Within DFT (r2SCAN), Mg at the Σ13 (31-40)[0001] symmetric tilt grain boundary in hcp Ru (one solute atom per 0.83 nm²) (remark: not checked against measurements; the host has moments that may be an artifact) is found to have a free-surface segregation energy from a substitutional site in bulk Ru (negative if bound) (solute at its most stable site on either fracture surface) of -2.31 eV. Within DFT (PBEsol), an Al-on-C substitution in 4H-SiC (4H, h C site, q=+3, 2 unpaired electrons, Al off-site, akin to an interstitial beside a vacancy) (remark: its small supercell probably lowers the symmetry; from a small supercell, whose images affect the defect strongly) is found to have a distance from Al to C (the nearest C among the neighbors of Al and of its starting site) of 2.01 Å, a stretching force constant between Al and C (the nearest C among the neighbors of Al and of its starting site) of 7.1 eV/Å², a distance from Al to C (the 2nd to 3rd nearest C among the neighbors of Al and of its starting site) of 2.03 Å, a stretching force constant between Al and C (the 2nd to 3rd nearest C among the neighbors of Al and of its starting site) of 5.4 eV/Å², a distance from Al to Si (the 2 nearest Si among the neighbors of Al and of its starting site) of 2.26 Å and a stretching force constant between Al and Si (the 2 nearest Si among the neighbors of Al and of its starting site) of 11.6 eV/Å². Within RPBE//rev-vdW-DF2, the reaction MoI4* + SiH3* → MoI3* + SiH3I* on Mo/Si-terminated tetragonal MoSi2(110) is found to have an activation barrier from the separately adsorbed reactants of 0.59 eV. Within ωB97M-V/C-PCM//B3LYP-D4, the aqueous cleavage of the Ge-Ge bond of Ge(GeH3)2F-GeH3 (a cluster model of germanium) by OH⁻ (3 further explicit waters, etchant at 1 mol/L, associative path) (remark: this method missed its lab check; ωB97M-V's barriers for Ge and SiGe are far above those from measured etch rates) is found to have a Gibbs energy barrier at 25 °C (largest rise from the reactants or any minimum reached first) of 85.9 kJ/mol and a log10 of the Eyring rate per bond in s⁻¹ (25 °C, 1 mol/L of etchant) of -2.3. Within ωB97M-V//ωB97X-D3(BJ), the gas-phase silylation MoH2Cp2 + Si2Cl6 → MoH(SiCl3)Cp2 + SiHCl3 (remark: not checked against measurements) is found to have a reaction enthalpy at 298 K of -96.4 kJ/mol, a Gibbs energy of reaction at 100 °C and 1 bar of -95.0 kJ/mol, a Gibbs energy of reaction at 200 °C and 1 bar of -95.3 kJ/mol, a Gibbs energy of reaction at 300 °C and 1 bar of -95.7 kJ/mol and a Gibbs energy of reaction at 400 °C and 1 bar of -96.2 kJ/mol. Within hybrid DFT (HSE06), a K-on-Cd substitution in zincblende CdS (F4̄3m, no. 216) (remark: not checked against measurements) is found to have a lowest stable charge of -1 e. An O atom (bonded to 3 In and 1 Zn; 3.41 Å from the defect) at an O vacancy (charge 0; the missing O was bonded to 3 In; nearest metals In at 1.5 Å, In at 1.9 Å, In at 2.7 Å, In at 2.8 Å and Zn at 2.9 Å) in amorphous In-Zn-O with In:Zn = 5:1 was studied in HSE06 on r²SCAN geometries (remark: such values missed their lab check; a learned potential made the glass), where its quadrupole coupling C_Q of ¹⁷O equals 2.39 MHz. Within rev-vdW-DF2, the reaction AlCpI* → Al(Cp)* + I* on Al-terminated D023-ZrAl3(110) (remark: this method puts whole depositions too far uphill) is found to have a reaction energy (each species adsorbed separately) of -0.14 eV. Within r²SCAN+rVV10 with HSE06 band edges, the C interstitial in orthorhombic Sb₂S₃ (optimal growth conditions for doping, C at 0 eV on a chemical-potential scale where the pure element is 0) (remark: a lower state may be missing; not checked against measurements) is found to have a formation energy with Fermi level at valence band top (charge -2) of 4.84 eV and a formation energy with Fermi level in mid gap of 2.94 eV. The Cr interstitial in ordered Ga₀.₂₅Al₀.₇₅P (P4̄3m, no. 215) (atomically ordered alloy) was studied in hybrid DFT (HSE06) (remark: a lower state may be missing; a less sure level; less sure for a partly filled d or f shell; a charge may not be stable; this method missed its lab check), where its transition level above valence band (+2/+1) equals 0.15 eV and its transition level below conduction band (+2/+1) equals 2.15 eV. Within ωB97X-D3(BJ), gaseous W(CO)4(NCMe) (name: (acetonitrile)tetracarbonyltungsten) is found to have a least positive Hirshfeld charge on one carbonyl ligand of -0.07 e, a most positive Hirshfeld charge on one carbonyl ligand of 0.07 e and a Hirshfeld charge on the acetonitrile ligand of -0.07 e. Within DFT (r2SCAN), a complex of the H interstitial and a Ca-on-Al substitution in wurtzite AlN (charge 0, Cs symmetry, local vibrational mode: the 3rd highest of 3, a bend or wag of H across its bond to N) is found to have a harmonic wavenumber of 1005 cm-1. Within RPBE on rescaled r²SCAN geometries, the C-O interstitial pair in Mo (Im3̄m, no. 229) (periodic simulation cell of 108 sites) (remark: not checked against measurements; the interaction reaches far, so further shells and periodic images may matter; only an order of magnitude, with no vibrational entropy) is found to have a log10 of the equilibrium pairing constant (the pairs' concentration over the product of the lone atoms', all per host atom, in dilute solution at 100 °C) of 6.5 and a log10 of the equilibrium pairing constant (the pairs' concentration over the product of the lone atoms', all per host atom, in dilute solution at 400 °C) of 4.0. A complex of a Ti-on-Hf substitution and a Si-on-Hf substitution in monoclinic HfO₂ (P2₁/c, no. 14) (charge -1, spin 1/2, about C1 symmetry, nucleus: Hf with 7 O at 2.06 to 2.24 Å, 3.34 Å from the atom with the most spin) was studied in DD-PBE0 on HSE06 geometries, where its net spin on the atom (in its Voronoi cell) equals 0.001 electrons. One Ar atom in amorphous SiOₓ with x = 1.5 (modelled as Si44O66) (at one cell's lowest site, centred 3.01 Å from the nearest atom of the undisturbed glass, closest contact Ar to O 3.06 Å) was studied in rev-vdW-DF2 on r²SCAN+rVV10 geometries (remark: not checked against measurements; the glass is a bond-switching model), where its solution energy (from the free gas, negative if bound) equals -0.19 eV. Within DD-r²SCAN, a Mn-on-Ti substitution in anatase (TiO₂) (total spin moment of 4 μB in the -1 charge state and 5 μB in the -2 charge state) (remark: a lower electronic state was found; from an extrapolated curve; such values missed their lab check) is found to have a relaxation energy (charge -2, from the geometry of charge -1) of 1.24 eV and a Huang Rhys factor (charge -2, from the geometry of charge -1) of 30. Within transition-state theory with Eckart tunneling on r²SCAN-D4//ωB97X-D3(BJ), the gas-phase ligand exchange Ir(acac)(cod) + TiCl4 → Ir(cod)Cl + Ti(acac)Cl3 (acac: acetylacetonate, cod: 1,5-cyclooctadiene) (remark: not checked against measurements; overstated, as the saddle lies below the reactants) is found to have a log10 of the rate constant in cm³ molecule⁻¹ s⁻¹ (100 °C, high-pressure limit) of -16.9, a log10 of the rate constant in cm³ molecule⁻¹ s⁻¹ (200 °C, high-pressure limit) of -16.7, a log10 of the rate constant in cm³ molecule⁻¹ s⁻¹ (300 °C, high-pressure limit) of -16.5 and a log10 of the rate constant in cm³ molecule⁻¹ s⁻¹ (400 °C, high-pressure limit) of -16.4. Within r²SCAN molecular dynamics, the recoil ejection of Cl from the surface of (111) surface of aluminum, initially bare, with 3.6 chlorine atoms added per square nanometer (Cl recoil perpendicular to and away from the surface, outermost site, 1 Cl–Al surface bond, cell area 0.83 nm², 0 K) (remark: not checked against measurements) is found to have an outward kinetic energy left to the fragment of 1 Cl and 1 Al once it has escaped (estimated after a recoil of 4.139 eV) of 0.07 eV, an outward kinetic energy left to the fragment of 1 Cl and 1 Al once it has escaped (estimated after a recoil of 4.703 eV) of 0.36 eV, an outward kinetic energy left to the fragment of 1 Cl and 1 Al once it has escaped (estimated after a recoil of 6.071 eV) of 1.25 eV and an outward kinetic energy left to the fragment of 1 Cl and 1 Al once it has escaped (estimated after a recoil of 6.706 eV) of 1.03 eV. Within ωB97M-V/SMD//B3LYP-D4 with 12 explicit outer waters, the aqueous equilibrium [Ni(H2PO4)2(H2O)4] + H2PO4⁻ ⇌ [Ni(H2PO4)3(H2O)3]⁻ + H2O (ligand, in any protonation state: phosphate) (remark: this method missed its lab check; the method's mean absolute error on like measurements is 2.5 log units) is found to have a log10 of the binding constant at 25 °C of 1.4 and a standard Gibbs energy of reaction at 25 °C of -8.1 kJ/mol. Within harmonic transition-state theory on RPBE//rev-vdW-DF2, adsorbed AlH₂Cl → adsorbed AlHCl + adsorbed H on η2-CuAl(001) with Al/Cu termination, lattice axes labelled so that b < c < a is found to have a log10 of the forward rate constant in s⁻¹ (200 °C) of 5.5, a log10 of the forward rate constant in s⁻¹ (300 °C) of 6.9, a log10 of the forward rate constant in s⁻¹ (400 °C) of 7.8, a log10 of the backward rate constant in s⁻¹ (300 °C, per site at unit coverages) of 7.5 and a log10 of the reaction probability per collision from the gas (300 °C) of 0.0. Within r²SCAN on HSE06 geometries, Y on Al's site next to Zr on Al's site in α-Al2O3 (R-3c) (charge 0, spin 1/2, about C3 symmetry, nucleus: O with 2 Al at 1.83 to 1.84 Å, 1 Zr at 2.16 Å and 1 Y at 2.28 Å, 2.16 Å from the atom with the most spin, mean of 3 alike) is found to have a quadrupole coupling eQVzz/h of ¹⁷O of -3.32 MHz and a net spin on the atom (in its Voronoi cell) of 0.044 electrons. Within PBEsol on r²SCAN geometries, Pt diffusion by exchange with a vacancy in NbN (P6̄m2, no. 187) (substitutional on the N site, paired with V_N) (remark: not checked against measurements) is found to have a solute-vacancy binding energy (positive if they attract) of 0.85 eV. aqueous Al-O scission with HF as the etching species (AlF₂(H₂O)-OAl(OH)₂(H₂O) cluster for Al₂O₃) (extra explicit waters: 3, etchant: 1 M, path: new group binds to the metal first) was studied in B3LYP-D4/C-PCM (remark: this method missed its lab check; the metal has fewer neighbors than in many solids, so may react far more easily than its film; the metal may hold too few waters; ωB97M-V's barriers on metals are below measured ones; forms with a further bridge, which can be much lower, were left out), where its Gibbs energy rise at 25 °C (between the two points that set ωB97M-V's barrier) equals 35.7 kJ/mol. An O atom (bonded to 1 Ga and 2 Zn; 2.99 Å from the defect) at an O vacancy (charge 0; the missing O was bonded to 1 Ga and 3 Zn; nearest metals Ga at 1.6 Å, Zn at 1.6 Å, Zn at 2.1 Å, Zn at 2.4 Å and Ga at 3.4 Å) in amorphous In-Ga-Zn oxide (In:Ga:Zn = 1:3:6) was studied in HSE06 on r²SCAN geometries (remark: such values missed their lab check; a learned potential made the glass), where its quadrupole coupling C_Q of ¹⁷O equals 5.15 MHz. A complex of the O self-interstitial and a Hf-on-Y substitution in cubic Y₂O₃ (charge -2, C1 symmetry, local vibrational mode: the 3rd highest of 3, mostly of atoms other than the defect's O) was studied in PBEsol at r²SCAN's lattice (remark: its lab check passed, but had no case like this; may lie within the host's longitudinal optical band), where its harmonic wavenumber equals 604 cm-1. Within r²SCAN-D4//ωB97X-D3(BJ), the gas-phase ligand exchange Rh(EtCp)(chd) + Al(CH3)3 → Rh(CH3)(chd) + Al(EtCp)(CH3)2 (chd: 1,3-cyclohexadiene) (remark: not checked against measurements) is found to have a reaction enthalpy at 298 K of 181.3 kJ/mol. An O atom (in CHFeO2; bonded to C and Fe; accepting an H bond from O; one of 2 alike) of the adsorbed product of the step O-Fe(C5H5)* + HCOOH → O-Fe(O2CH)* + CpH (earlier: FeCp2 binds at O-H and loses Cp as CpH) on (101) face of alpha-cristobalite SiO₂ carrying 4.9 hydroxyls per square nanometre as single silanols (adsorbed at a surface density of 0.61 × 10¹⁴ per cm²) was studied in r²SCAN+rVV10 (remark: the product may have lower forms), where its bond length O-C equals 1.26 Å, its bond length O-Fe equals 2.19 Å, its hydrogen-bond length from H to its acceptor (accepted from O) equals 1.76 Å and its height above the adsorbate-free surface's top heavy atom equals 1.5 Å. Within PBEsol ΔSCF on r²SCAN+rVV10 geometries, a surface Ge atom (bonded to H and 3 Ge; 1.6 Å below the adsorbate-free surface's top heavy atom) beside reacted SiHCl3 (split into Cl3HOSi (with OH from the slab, with no bond to the surface) and H (on Ge)) on germanium (100) surface (2×1) whose dimers each carry one hydrogen atom and one OH group, with all the groups on the same side of the row (adsorbed at a surface density of 0.78 × 10¹⁴ per cm²) (remark: its lab check passed, but had no case like this; a 3p hole stands in for the 3d one; other products may be lower) is found to have a core-level Ge 3d5/2 binding energy (from the vacuum level of the adsorbate-free surface, calibrated to one measured line) of 33.97 eV and a core-level Ge 3d5/2 binding-energy shift (relative to the substrate's own line) of 0.10 eV. the aqueous cleavage of the Si-N bond of Si(NH2)2F-NHSiH3 (a cluster model of silicon nitride) by H3PO4 with H3O⁺ (3 further explicit waters, etchant at 1 mol/L, its parts already together, associative path) was studied in ωB97M-V/SMD//B3LYP-D4 (remark: this method missed its lab check), where its Gibbs energy of the fourth transition state relative to the separated reactants (H transfer, 25 °C) equals -75.2 kJ/mol and its Gibbs energy of the sixth transition state relative to the separated reactants (Si-N breaks, 25 °C) equals -80.8 kJ/mol. A Pt atom (bonded to 1 H at 1.58 Å and 9 Pt at 2.68 to 3.08 Å; bonded to the added H; in the electrode's outer plane) at H on O's site (1.7 Å into the monoclinic HfO2(010) from the electrode's outer plane) in a stack of Pt(111)-electrode/monoclinic HfO₂(010)/Pt(111)-electrode structure was studied in DFT (r2SCAN) (remark: one small model of the interface), where its Bader charge of Pt (ground state) equals -0.03 e. Within r²SCAN ΔSCF on HSE06 geometries, an In atom (bonded to 2 O at 2.15 to 2.21 Å and 2 As at 2.58 to 2.61 Å; 3.1 Å from the defect's centre; 0.6 Å into the In0.5Ga0.5As from the interface) at an O vacancy (charge +2; at the interface) in a stack of Al₂O₃/cation-terminated In₀.₅Ga₀.₅As(001) (remark: atoms' shifts narrowly missed their lab check; one small model of the interface; the alloy is an ordered stand-in) is found to have a core-level In 3d binding-energy shift (relative to the same atom without the defect) of 0.70 eV. the prereaction complex for gas-phase formation of SiHI₂N(CH₃)₂ and H₂ from SiH₂I₂ and HN(CH₃)₂ by protonolysis (S = 0) was studied in r²SCAN-D4//ωB97X-D3(BJ) (remark: not checked against measurements), where its enthalpy at 298 K relative to the separated reactants equals -33.3 kJ/mol.